At the r²SCAN level, the La-Zn-Sn compound LaZnSn (P63/mmc) shows a mass per unit volume of 6.77 g/cm³, a ΔE vs. competing phases of 45 meV/atom, a crystal binding energy relative to isolated atoms of 3.61 eV atom⁻¹ and a Fermi-level density of states of 0.66 per eV per atom. According to r2SCAN+rVV10, Rb7Ca2Y7Se16 (R3m) has a mass of selenium liberated in step 1 relative to initial sample mass of 43.1 %. According to HSE06, LiAgGa2Te4 (I-4) has a computed smallest direct gap of 1.98 eV. According to HSE06, LiAg3O2 (Ibam) has a computed smallest direct gap of 1.86 eV.